{"compound": "amorphous HfO2 with 6.7 OH/nm²", "system": "full inhibitor layer of 1-hexyne (bound by BuCCH + OH* → C6H9* + H2O), 5.0 molecules per nm² in a 1.19 nm² surface cell", "method": "r2SCAN+rVV10", "remark": "one patch of a glass that a learned potential made; the full layer is unfavourable at 200 °C and 100 Pa", "⟨d(C–Hf)⟩ for bonds to the surface [Å]": 2.44, "mean Bader charge summed over the atoms of a molecule's largest adsorbed fragment [e]": -0.65, "difference in cell dipole moment, inhibited minus uninhibited surface (positive if its positive end points outward) [e Å]": 0.36}
{"compound": "reaction GaH2(NH3)⁺(g) → GaH2⁺(g) + NH3(g)", "method": "ωB97M-V//ωB97X-D3(BJ)", "remark": "not checked against measurements", "dissociation energy at 0 K [eV]": 2.07}
{"compound": "Fe–W pair (neutral atoms, isolated)", "system": "lowest state found, E_int/Vnn, with Vnn the nuclear repulsion energy", "method": "scalar-relativistic r2SCAN", "remark": "not checked against measurements; lacks spin-orbit coupling, which matters here", "screening function at an interatomic distance of 1 Å": 0.00447, "screening function at an interatomic distance of 1.1 Å": 0.00284, "screening function at an interatomic distance of 1.2 Å": 0.00175, "screening function at an interatomic distance of 1.3 Å": 0.00102, "screening function at an interatomic distance of 1.4 Å": 0.000552, "screening function at an interatomic distance of 1.5 Å": 0.000260}
{"compound": "AlClF2 adsorbed on Al-terminated Al3Ti(110)", "method": "rev-vdW-DF2", "remark": "this method missed its lab check", "adsorption energy, with more negative values meaning stronger binding [eV]": -2.19, "E_form using solid Al and HCl, HF and H2 gases as references [eV]": -5.68}
{"compound": "oxygen interstitial defect in amorphous In-Ga-Zn oxide of metal composition In:Ga:Zn = 3:2:1", "system": "at a site where it rests at charge 0 as a peroxide ion, with O bonded to In at 2.35 Å, In at 2.38 Å, In at 2.44 Å, and O bonded to In at 2.13 Å, In at 2.17 Å, In at 2.43 Å", "method": "hybrid DFT (HSE06)", "remark": "a learned potential made the glass; not checked against measurements, and a related check on crystals missed; the RPA puts such levels lower in energy; one site in one model", "(0/−2) defect level below the bottom of the conduction band [eV]": 1.04}
{"compound": "Al(111) with 0.9 Cl per nm² on its terrace", "system": "etch step *Al + *Cl → AlCl(g) (the Al is an adatom, and takes Cl from the terrace), 1.10 nm² cell", "method": "r2SCAN+rVV10", "zero-point correction to the reaction energy to the separated products [eV]": -0.03}
{"compound": "bare Cu(111) slab", "system": "C atom (bonded to 2 H, C and I) of intact adsorbed EtI, 1.14 nm⁻² coverage", "method": "PBEsol ΔSCF on r2SCAN+rVV10 geometries", "remark": "not checked against measurements", "core-level C 1s binding-energy shift (relative to C bonded to 2 H, C and I in gaseous EtI, after adding the adsorbate-free surface's work function) [eV]": -2.35}
{"compound": "monoclinic ordered Ga0.125Al0.875N", "space_group": "Cm", "system": "gallium-site molybdenum, alloy with an ordered atomic arrangement", "method": "r2SCAN with HSE06 band edges", "remark": "less sure for a partly filled d or f shell; a charge may not be stable; the host's gap may be too narrow", "(−1/−2) defect level above the top of the valence band [eV]": 5.10, "(−1/−2) defect level below the bottom of the conduction band [eV]": 0.12}
{"compound": "bare CoSi2(111), ending in a Si-Co-Si trilayer", "system": "surface Si atom (bonded to 3 Co and 3 Si, and to C of the adsorbate; level with the adsorbate-free surface's top heavy atom) beside reacted AlMe2Cl (split into CH3AlCl (on Co and Si) and CH3 (on Si)), coverage 0.91 per nm²", "method": "r2SCAN on r2SCAN+rVV10 geometries", "remark": "other products may be lower", "ground-state Bader charge of Si [e]": 1.07, "Bader atomic charge q(Si) in the core-hole final state, hole charge counted [e]": 0.02}
{"compound": "cubic scandium trialuminide", "space_group": "Pm-3m", "system": "isolated 1.18 nm thick (111) slab, thickness: 5 atomic layers, adsorbate: Cl (ordered, top side only), coverage: 3.5 atoms/nm²", "method": "PBEsol on rescaled r2SCAN geometries", "remark": "not checked against measurements", "E_ads per Cl atom (vs. ½ Cl2, negative = exothermic, ZPE excluded) [eV]": -2.45}
{"compound": "quartz (silicon dioxide)", "space_group": "P3221", "system": "oxygen-site arsenic, most stable configuration of each charge state", "method": "DFT (r2SCAN)", "remark": "not checked against measurements", "relaxation volume in charge state 0 [Å^3]": 31.4}
{"compound": "C solute at an asymmetric (10 -9 -1 7)/(5 -11 6 7) boundary (θ = 22°) in HCP Ru", "system": "lowest-energy solute arrangement identified, 3.37 per nm²", "method": "DFT (r2SCAN)", "remark": "not checked against measurements", "segregation energy from its most stable site in bulk Ru, mean per solute atom (negative if bound) [eV]": -1.61}